Relaxed structures from a DFT study of Ag on Si's site at the Frank partial of interstitial type in Si (Fd-3m)

They can include metastable forms and reference structures, such as a clean host or a free molecule. Learned potentials proposed many of the starting structures, and made any amorphous part.

The defect in the dipole's cell (AgSi623, net moment 0.3 μB), relaxed in r2SCAN:
624
Lattice="20.0514 -20.3168 -0.0005 20.2121 20.3168 -0.0013 0 0 15.3992" pbc="T T T"
Si 25.354 -12.4 0.017
Si 25.369 -10.058 0.049
Si 18.648 -9.761 0.019
Si 14.119 -9.162 0.007
Si 20.897 -9.012 0.035
Si 14.141 -6.77 0.043
Si 25.566 6.798 0.036
Si 18.8 9.017 0.035
Si 25.58 9.19 0.001
Si 21.047 9.771 0.014
Si 14.33 12.394 0.022
Si 27.656 -9.537 0.087
Si 27.655 -7.159 0.095
Si 20.928 -6.66 0.068
Si 29.934 -6.63 0.079
Si 23.207 -5.972 0.084
Si 16.377 -5.897 0.064
Si 29.934 -4.263 0.122
Si 23.266 -3.594 0.115
Si 16.396 -3.517 0.112
Si 25.55 -2.879 0.139
Si 11.806 -2.813 0.118
Si 18.677 -2.737 0.117
Si 21.053 2.749 0.114
Si 27.848 2.856 0.053
Si 23.331 3.532 0.104
Si 16.46 3.599 0.129
Si 23.336 5.914 0.057
Si 16.5 5.975 0.091
Si 9.777 6.553 0.124
Si 18.779 6.666 0.07
Si 12.045 7.128 0.109
Si 12.04 9.508 0.089
Si 14.323 10.048 0.054
Si 18.735 -0.365 0.181
Si 25.461 -0.443 0.157
Si 21.016 0.376 0.175
Si 14.172 2.888 0.159
Si 9.759 4.155 0.172
Si 27.637 0.4 0.318
Si 14.185 0.469 0.272
Si 11.921 -0.297 0.423
Si 8.293 -1.338 1.473
Si 6.005 -1.134 1.6
Si 31.196 1.291 1.589
Si 5.947 1.127 1.661
Si 33.519 1.136 1.691
Si 3.836 1.956 1.747
Si 22.068 18.351 1.74
Si 19.726 -19.148 1.765
Si 6.383 -4.761 1.843
Si 8.504 -3.632 1.841
Si 35.735 -1.935 1.791
Si 33.593 -1.126 1.762
Si 37.788 1.975 1.753
Si 22.122 16.01 1.84
Si 19.919 19.157 1.765
Si 24.112 -16.061 1.875
Si 17.549 -15.999 1.852
Si 19.745 -15.206 1.865
Si 26.439 -13.254 1.942
Si 13.068 -13.212 1.878
Si 19.747 -12.875 1.903
Si 15.255 -12.234 1.896
Si 21.983 -12.149 1.92
Si 15.274 -9.874 1.929
Si 10.811 -9.566 1.896
Si 17.504 -9.017 1.947
Si 10.86 -7.188 1.89
Si 33.311 -4.734 1.906
Si 35.604 -4.248 1.879
Si 31.144 3.631 1.851
Si 6.359 4.737 1.9
Si 33.274 4.773 1.854
Si 28.842 7.226 1.89
Si 22.197 9.033 1.942
Si 28.888 9.604 1.893
Si 24.422 9.897 1.922
Si 17.701 12.151 1.921
Si 24.429 12.254 1.888
Si 19.935 12.883 1.898
Si 26.612 13.23 1.868
Si 13.244 13.252 1.948
Si 19.927 15.215 1.86
Si 28.739 -10.45 2.019
Si 22.008 -9.814 1.956
Si 24.283 -9.192 1.976
Si 30.996 -7.519 2.023
Si 24.313 -6.832 2.002
Si 17.53 -6.654 1.984
Si 26.59 -6.216 2.018
Si 12.984 -6.029 1.971
Si 19.794 -5.878 1.998
Si 26.696 -3.819 2.028
Si 12.976 -3.593 2.033
Si 19.838 -3.513 2.035
Si 28.996 -3.258 2.04
Si 22.132 -2.783 2.045
Si 15.239 -2.736 2.043
Si 24.502 2.748 2.032
Si 19.897 3.527 2.035
Si 26.758 3.621 2.019
Si 19.923 5.891 1.997
Si 26.726 6.057 1.966
Si 13.111 6.197 2.039
Si 22.184 6.67 1.978
Si 15.392 6.82 2.013
Si 8.695 7.487 2.034
Si 15.41 9.184 1.981
Si 17.685 9.815 1.957
Si 10.96 10.422 2.019
Si 22.184 -0.406 2.109
Si 24.472 0.347 2.135
Si 17.589 0.419 2.111
Si 17.608 2.796 2.056
Si 10.794 3.15 2.132
Si 13.076 3.791 2.075
Ag 28.756 -0.804 2.166
Si 15.319 -0.342 2.169
Si 10.879 0.714 2.424
Si 8.823 -0.069 3.336
Si 5.022 -1.922 3.547
Si 30.65 0.145 3.577
Si 7.148 1.595 3.58
Si 34.615 1.935 3.578
Si 20.743 -18.343 3.692
Si 32.368 -1.568 3.695
Si 2.865 -1.157 3.654
Si 36.808 -1.146 3.682
Si 2.831 1.156 3.671
Si 36.774 1.17 3.663
Si 18.899 18.353 3.69
Si 20.823 -16.001 3.784
Si 23.041 -15.264 3.803
Si 16.451 -15.23 3.779
Si 23.074 -12.951 3.842
Si 16.426 -12.906 3.817
Si 18.641 -12.097 3.831
Si 11.961 -10.217 3.824
Si 9.711 -6.535 3.805
Si 5.177 -4.211 3.758
Si 9.73 -4.145 3.789
Si 32.229 -3.887 3.839
Si 7.441 3.88 3.821
Si 29.993 4.224 3.814
Si 34.491 4.23 3.768
Si 29.996 6.599 3.815
Si 32.13 7.739 3.809
Si 27.742 10.26 3.819
Si 21.048 12.113 3.826
Si 27.786 12.624 3.797
Si 23.26 12.926 3.808
Si 16.61 12.955 3.842
Si 23.22 15.247 3.769
Si 16.631 15.27 3.803
Si 18.848 16.01 3.78
Si 25.355 -12.397 3.868
Si 25.372 -10.054 3.9
Si 18.655 -9.754 3.868
Si 27.658 -9.53 3.94
Si 14.123 -9.157 3.857
Si 20.905 -9.003 3.884
Si 27.656 -7.148 3.945
Si 14.143 -6.766 3.892
Si 20.944 -6.649 3.917
Si 23.228 -5.959 3.929
Si 16.38 -5.895 3.913
Si 23.338 3.531 3.944
Si 23.338 5.914 3.905
Si 16.5 5.975 3.941
Si 18.779 6.666 3.918
Si 25.567 6.8 3.885
Si 18.8 9.018 3.884
Si 25.581 9.191 3.85
Si 12.039 9.509 3.943
Si 21.047 9.772 3.863
Si 14.322 10.049 3.904
Si 14.33 12.394 3.871
Si 29.929 -6.601 3.976
Si 29.925 -4.222 3.977
Si 23.305 -3.577 3.955
Si 16.399 -3.516 3.96
Si 25.618 -2.887 3.955
Si 11.805 -2.812 3.968
Si 18.681 -2.736 3.963
Si 25.79 -0.462 4.008
Si 18.74 -0.365 4.025
Si 21.024 0.376 4.014
Si 21.059 2.749 3.96
Si 14.172 2.889 4.009
Si 27.952 2.915 3.986
Si 16.46 3.599 3.978
Si 9.757 4.156 4.022
Si 9.776 6.554 3.975
Si 12.044 7.129 3.961
Si 14.184 0.469 4.121
Si 11.92 -0.297 4.273
Si 28.165 0.45 4.276
Si 8.29 -1.337 5.323
Si 6.001 -1.134 5.45
Si 31.443 1.419 5.434
Si 33.698 -1.118 5.547
Si 5.944 1.127 5.51
Si 33.709 1.147 5.514
Si 19.726 -19.146 5.613
Si 35.812 -1.949 5.608
Si 3.833 1.956 5.596
Si 37.789 1.979 5.599
Si 22.066 18.353 5.588
Si 19.915 19.159 5.61
Si 24.112 -16.061 5.725
Si 17.55 -15.995 5.699
Si 19.747 -15.203 5.713
Si 13.089 -13.187 5.733
Si 15.271 -12.22 5.748
Si 10.812 -9.564 5.748
Si 10.86 -7.186 5.741
Si 6.382 -4.761 5.692
Si 35.618 -4.253 5.729
Si 8.503 -3.632 5.691
Si 31.203 3.708 5.728
Si 33.321 4.807 5.713
Si 28.841 7.236 5.749
Si 28.888 9.611 5.747
Si 24.428 12.254 5.737
Si 19.935 12.884 5.747
Si 26.612 13.231 5.717
Si 19.927 15.216 5.708
Si 22.121 16.012 5.687
Si 26.44 -13.254 5.792
Si 19.751 -12.871 5.752
Si 21.987 -12.142 5.77
Si 15.282 -9.863 5.78
Si 22.015 -9.806 5.806
Si 24.291 -9.179 5.826
Si 17.511 -9.01 5.796
Si 17.535 -6.648 5.832
Si 12.985 -6.028 5.82
Si 19.8 -5.873 5.844
Si 33.323 -4.737 5.758
Si 6.358 4.737 5.75
Si 19.923 5.891 5.845
Si 26.72 6.079 5.823
Si 22.184 6.67 5.825
Si 22.197 9.033 5.79
Si 15.41 9.184 5.83
Si 17.685 9.816 5.806
Si 24.422 9.898 5.771
Si 17.702 12.152 5.769
Si 13.25 13.25 5.798
Si 28.741 -10.448 5.87
Si 31.003 -7.522 5.883
Si 24.323 -6.813 5.855
Si 26.605 -6.199 5.875
Si 26.655 -3.787 5.902
Si 12.976 -3.593 5.882
Si 19.848 -3.508 5.878
Si 28.931 -3.143 5.942
Si 22.147 -2.781 5.88
Si 15.24 -2.737 5.891
Si 22.23 -0.404 5.91
Si 24.546 0.348 5.917
Si 17.609 2.795 5.903
Si 24.507 2.752 5.869
Si 19.899 3.527 5.879
Si 26.743 3.651 5.884
Si 13.074 3.792 5.924
Si 13.111 6.198 5.889
Si 15.391 6.821 5.862
Si 8.694 7.489 5.885
Si 10.962 10.421 5.877
Si 15.319 -0.343 6.016
Si 17.59 0.419 5.954
Si 10.793 3.15 5.981
Si 28.864 -0.682 6.321
Si 10.874 0.713 6.274
Si 8.817 -0.068 7.186
Si 30.889 0.101 7.262
Si 5.019 -1.921 7.397
Si 7.141 1.594 7.431
Si 20.741 -18.343 7.544
Si 32.546 -1.576 7.493
Si 2.862 -1.157 7.504
Si 36.818 -1.145 7.533
Si 2.829 1.156 7.522
Si 36.811 1.17 7.531
Si 34.665 1.946 7.457
Si 18.907 18.353 7.543
Si 20.822 -16 7.634
Si 16.468 -15.224 7.635
Si 5.177 -4.21 7.608
Si 9.729 -4.144 7.639
Si 34.513 4.239 7.63
Si 27.784 12.628 7.649
Si 23.219 15.25 7.617
Si 18.854 16.01 7.631
Si 23.041 -15.263 7.652
Si 16.433 -12.901 7.669
Si 23.076 -12.949 7.692
Si 25.357 -12.393 7.717
Si 18.646 -12.095 7.682
Si 11.959 -10.222 7.675
Si 25.376 -10.048 7.75
Si 18.655 -9.754 7.718
Si 14.122 -9.159 7.707
Si 20.904 -9.005 7.734
Si 14.143 -6.767 7.742
Si 9.71 -6.533 7.656
Si 32.251 -3.869 7.68
Si 7.44 3.879 7.672
Si 29.965 4.195 7.664
Si 29.985 6.581 7.668
Si 25.561 6.809 7.74
Si 32.125 7.731 7.659
Si 18.8 9.018 7.732
Si 25.577 9.198 7.703
Si 21.046 9.773 7.711
Si 27.739 10.265 7.672
Si 21.048 12.114 7.674
Si 14.335 12.393 7.721
Si 23.259 12.929 7.656
Si 16.613 12.954 7.694
Si 16.638 15.269 7.656
Si 27.662 -9.522 7.79
Si 27.661 -7.138 7.8
Si 20.935 -6.654 7.768
Si 29.925 -6.558 7.811
Si 23.215 -5.966 7.782
Si 16.38 -5.895 7.761
Si 29.938 -4.155 7.849
Si 23.267 -3.588 7.814
Si 16.4 -3.515 7.806
Si 25.555 -2.881 7.834
Si 11.805 -2.813 7.817
Si 18.684 -2.736 7.806
Si 21.046 0.375 7.834
Si 21.057 2.749 7.804
Si 27.902 2.848 7.818
Si 23.334 3.527 7.788
Si 16.459 3.599 7.824
Si 23.336 5.912 7.751
Si 16.499 5.974 7.788
Si 9.777 6.553 7.825
Si 18.778 6.667 7.765
Si 12.045 7.128 7.813
Si 12.041 9.507 7.796
Si 14.324 10.048 7.755
Si 25.553 -0.455 7.938
Si 18.753 -0.365 7.857
Si 14.172 2.886 7.855
Si 9.756 4.156 7.873
Si 14.18 0.467 7.965
Si 11.918 -0.299 8.12
Si 27.8 0.322 8.14
Si 8.285 -1.337 9.174
Si 31.395 1.365 9.237
Si 5.995 -1.135 9.303
Si 33.736 -1.108 9.423
Si 5.937 1.127 9.363
Si 33.678 1.154 9.357
Si 22.068 18.352 9.441
Si 19.738 -19.147 9.473
Si 6.381 -4.758 9.543
Si 8.502 -3.631 9.541
Si 35.84 -1.948 9.47
Si 3.824 1.954 9.451
Si 37.806 1.979 9.467
Si 22.125 16.011 9.539
Si 19.918 19.158 9.466
Si 24.11 -16.062 9.575
Si 17.557 -15.994 9.555
Si 19.752 -15.203 9.566
Si 26.44 -13.254 9.641
Si 13.083 -13.2 9.581
Si 19.753 -12.871 9.604
Si 15.266 -12.227 9.597
Si 21.988 -12.143 9.62
Si 15.278 -9.87 9.63
Si 10.811 -9.566 9.597
Si 17.506 -9.015 9.646
Si 10.86 -7.187 9.59
Si 33.326 -4.734 9.605
Si 35.621 -4.25 9.578
Si 31.189 3.666 9.561
Si 6.357 4.737 9.599
Si 33.307 4.791 9.56
Si 28.836 7.231 9.598
Si 22.194 9.035 9.638
Si 28.886 9.608 9.596
Si 24.416 9.908 9.619
Si 17.706 12.15 9.619
Si 24.425 12.262 9.586
Si 19.938 12.883 9.598
Si 26.61 13.234 9.568
Si 13.252 13.254 9.645
Si 19.931 15.215 9.559
Si 28.741 -10.445 9.719
Si 22.013 -9.808 9.657
Si 24.289 -9.181 9.676
Si 31 -7.496 9.725
Si 24.314 -6.817 9.706
Si 17.527 -6.654 9.683
Si 26.595 -6.201 9.727
Si 12.984 -6.029 9.67
Si 19.79 -5.88 9.696
Si 12.976 -3.593 9.73
Si 19.827 -3.516 9.731
Si 22.115 -2.786 9.741
Si 15.24 -2.737 9.738
Si 17.604 2.795 9.749
Si 24.474 2.753 9.729
Si 19.891 3.526 9.724
Si 26.73 3.625 9.727
Si 19.919 5.891 9.691
Si 26.716 6.064 9.667
Si 13.114 6.191 9.736
Si 22.179 6.671 9.67
Si 15.393 6.818 9.712
Si 8.695 7.491 9.733
Si 15.414 9.181 9.679
Si 17.688 9.814 9.656
Si 10.958 10.437 9.718
Si 26.632 -3.791 9.757
Si 28.91 -3.148 9.814
Si 22.138 -0.409 9.79
Si 17.587 0.418 9.788
Si 24.401 0.354 9.827
Si 10.794 3.148 9.83
Si 13.077 3.787 9.773
Si 15.318 -0.343 9.856
Si 28.817 -0.706 10.118
Si 10.879 0.711 10.123
Si 8.822 -0.069 11.034
Si 30.844 0.084 11.086
Si 5.014 -1.921 11.252
Si 32.519 -1.582 11.33
Si 7.146 1.594 11.278
Si 34.636 1.938 11.309
Si 20.734 -18.345 11.41
Si 2.854 -1.158 11.363
Si 36.825 -1.144 11.399
Si 2.824 1.155 11.381
Si 36.79 1.17 11.38
Si 18.912 18.354 11.402
Si 20.822 -16.002 11.488
Si 23.041 -15.264 11.504
Si 16.46 -15.229 11.485
Si 23.075 -12.95 11.543
Si 16.429 -12.906 11.519
Si 18.641 -12.099 11.532
Si 11.957 -10.227 11.523
Si 9.71 -6.533 11.505
Si 5.176 -4.21 11.46
Si 9.73 -4.143 11.488
Si 32.244 -3.876 11.527
Si 7.441 3.879 11.52
Si 29.958 4.175 11.501
Si 34.503 4.232 11.48
Si 29.986 6.567 11.511
Si 32.121 7.725 11.507
Si 25.574 9.203 11.544
Si 27.738 10.264 11.519
Si 21.048 12.113 11.527
Si 27.784 12.627 11.497
Si 23.258 12.928 11.51
Si 16.615 12.952 11.542
Si 23.219 15.249 11.472
Si 16.64 15.268 11.504
Si 18.855 16.01 11.481
Si 25.356 -12.395 11.567
Si 25.373 -10.051 11.599
Si 18.651 -9.758 11.568
Si 27.66 -9.525 11.639
Si 14.119 -9.162 11.557
Si 20.899 -9.01 11.584
Si 14.14 -6.771 11.592
Si 20.928 -6.659 11.618
Si 23.207 -5.971 11.634
Si 16.375 -5.899 11.612
Si 23.308 3.54 11.64
Si 23.325 5.921 11.6
Si 16.501 5.973 11.639
Si 18.78 6.665 11.618
Si 25.551 6.816 11.575
Si 18.8 9.017 11.584
Si 12.043 9.503 11.631
Si 21.047 9.771 11.563
Si 14.325 10.046 11.601
Si 14.337 12.39 11.568
Si 27.656 -7.141 11.65
Si 29.921 -6.561 11.663
Si 29.929 -4.157 11.715
Si 23.251 -3.594 11.665
Si 16.392 -3.519 11.658
Si 25.535 -2.885 11.688
Si 11.808 -2.813 11.667
Si 18.67 -2.74 11.661
Si 18.705 -0.367 11.712
Si 20.968 0.378 11.696
Si 21.035 2.751 11.655
Si 27.887 2.834 11.66
Si 14.175 2.886 11.707
Si 16.462 3.597 11.676
Si 9.758 4.155 11.721
Si 9.777 6.551 11.672
Si 12.046 7.124 11.654
Si 25.515 -0.459 11.783
Si 14.191 0.467 11.817
Si 11.925 -0.298 11.97
Si 27.774 0.302 11.954
Si 8.291 -1.337 13.021
Si 6.003 -1.134 13.15
Si 31.349 1.345 13.088
Si 5.948 1.127 13.211
Si 33.636 1.145 13.205
Si 19.707 -19.147 13.333
Si 35.809 -1.947 13.319
Si 33.696 -1.119 13.278
Si 3.837 1.955 13.298
Si 37.764 1.973 13.332
Si 22.057 18.353 13.301
Si 19.903 19.158 13.333
Si 24.112 -16.062 13.425
Si 17.546 -16 13.407
Si 19.744 -15.207 13.417
Si 13.077 -13.206 13.43
Si 15.26 -12.231 13.447
Si 10.81 -9.567 13.445
Si 10.86 -7.188 13.44
Si 6.383 -4.76 13.393
Si 33.328 -4.742 13.45
Si 35.62 -4.253 13.424
Si 8.504 -3.632 13.391
Si 31.177 3.652 13.404
Si 6.359 4.736 13.449
Si 33.296 4.783 13.409
Si 28.835 7.226 13.439
Si 28.886 9.604 13.442
Si 24.428 12.254 13.438
Si 19.935 12.884 13.449
Si 26.611 13.232 13.418
Si 19.927 15.216 13.412
Si 22.12 16.012 13.392
Si 26.439 -13.256 13.49
Si 19.747 -12.875 13.454
Si 21.983 -12.148 13.47
Si 15.274 -9.874 13.479
Si 22.009 -9.812 13.506
Si 24.285 -9.187 13.526
Si 17.503 -9.018 13.496
Si 17.524 -6.657 13.533
Si 12.984 -6.03 13.52
Si 19.785 -5.883 13.547
Si 26.702 3.658 13.546
Si 19.921 5.891 13.547
Si 26.704 6.08 13.496
Si 22.182 6.67 13.528
Si 22.196 9.033 13.492
Si 15.411 9.183 13.53
Si 17.686 9.815 13.507
Si 24.421 9.898 13.473
Si 17.702 12.152 13.472
Si 13.253 13.246 13.489
Si 28.74 -10.452 13.565
Si 31.007 -7.538 13.553
Si 24.309 -6.824 13.556
Si 26.589 -6.209 13.577
Si 26.622 -3.801 13.604
Si 12.976 -3.594 13.583
Si 19.822 -3.52 13.583
Si 22.108 -2.79 13.594
Si 15.239 -2.737 13.593
Si 22.093 -0.412 13.62
Si 24.331 0.358 13.644
Si 17.606 2.795 13.606
Si 24.457 2.757 13.566
Si 19.894 3.527 13.585
Si 13.077 3.79 13.623
Si 13.113 6.196 13.586
Si 15.393 6.819 13.562
Si 8.695 7.486 13.581
Si 10.963 10.41 13.555
Si 28.894 -3.154 13.676
Si 15.318 -0.343 13.719
Si 17.587 0.419 13.661
Si 10.795 3.149 13.68
Si 28.747 -0.696 13.965
Si 10.881 0.712 13.972
Si 8.825 -0.07 14.884
Si 30.773 0.059 14.94
Si 5.024 -1.922 15.098
Si 7.151 1.594 15.129
Si 20.745 -18.344 15.247
Si 32.464 -1.595 15.183
Si 2.868 -1.157 15.207
Si 2.833 1.156 15.223
Si 36.728 1.166 15.246
Si 34.553 1.917 15.188
Si 20.822 -16.002 15.336
Si 16.447 -15.237 15.335
Si 5.177 -4.211 15.309
Si 9.73 -4.144 15.339
Si 36.772 -1.149 15.265
Si 29.94 4.17 15.337
Si 34.487 4.22 15.331
Si 27.785 12.624 15.347
Si 23.22 15.247 15.32
Si 18.846 16.011 15.333
Si 18.873 18.356 15.262
Si 23.041 -15.266 15.353
Si 23.072 -12.952 15.392
Si 16.421 -12.912 15.369
Si 18.635 -12.103 15.382
Si 11.957 -10.227 15.372
Si 9.71 -6.534 15.354
Si 32.233 -3.9 15.363
Si 7.442 3.88 15.37
Si 29.984 6.563 15.355
Si 32.116 7.725 15.353
Si 27.74 10.26 15.368
Si 21.048 12.112 15.377
Si 23.26 12.926 15.359
Si 16.609 12.956 15.395
Si 16.63 15.272 15.358
